Calculations on gaseous SiClBrI2 (name: bromochlorodiiodosilane) with G0W0@ωB97X-D3(BJ)//ωB97X-D3(BJ) yield a vertical ionization energy from occupied level 7 (counted from the HOMO, degenerate levels as one) of 12.2 eV, a vertical ionization energy from occupied level 8 (counted from the HOMO, degenerate levels as one) of 13.7 eV, a vertical ionization energy from occupied level 9 (counted from the HOMO, degenerate levels as one) of 14.3 eV and a vertical ionization energy from occupied level 10 (counted from the HOMO, degenerate levels as one) of 17.2 eV.

With G0W0@ωB97X-D3(BJ)//ωB97X-D3(BJ), we obtain for gaseous CFClI2 (name: chlorofluorodiiodomethane) a vertical ionization energy from occupied level 7 (counted from the HOMO, degenerate levels as one) of 13.8 eV, a vertical ionization energy from occupied level 8 (counted from the HOMO, degenerate levels as one) of 13.8 eV, a vertical ionization energy from occupied level 9 (counted from the HOMO, degenerate levels as one) of 17.2 eV, a vertical ionization energy from occupied level 10 (counted from the HOMO, degenerate levels as one) of 17.4 eV and a vertical ionization energy from occupied level 11 (counted from the HOMO, degenerate levels as one) of 17.8 eV.

Calculations on gaseous SiCl3I (name: trichloroiodosilane) with G0W0@ωB97X-D3(BJ)//ωB97X-D3(BJ) yield a vertical ionization energy from occupied level 7 (counted from the HOMO, degenerate levels as one) of 15.1 eV and a vertical ionization energy from occupied level 8 (counted from the HOMO, degenerate levels as one) of 17.8 eV.

Calculations on gaseous FeCl(CO)4 (name: tetracarbonylchloroiron) with G0W0@ωB97X-D3(BJ)//ωB97X-D3(BJ) (remark: not checked against measurements) yield a vertical ionization energy from occupied level 7 (counted from the HOMO, degenerate levels as one) of 9.9 eV, a vertical ionization energy from occupied level 8 (counted from the HOMO, degenerate levels as one) of 10.5 eV, a vertical ionization energy from occupied level 9 (counted from the HOMO, degenerate levels as one) of 10.6 eV, a vertical ionization energy from occupied level 10 (counted from the HOMO, degenerate levels as one) of 10.8 eV, a vertical ionization energy from occupied level 11 (counted from the HOMO, degenerate levels as one) of 11.0 eV and a vertical ionization energy from occupied level 12 (counted from the HOMO, degenerate levels as one) of 11.4 eV.